## Ni-site Mg in the Σ5 (310)/[001] symmetric tilt GB of NiAl with the CsCl structure, 1.29 solute atoms per nm²
DFT (PBEsol) results
remark: not checked against measurements
minimum E_seg with respect to an equivalent bulk NiAl site (negative if bound): -1.16 eV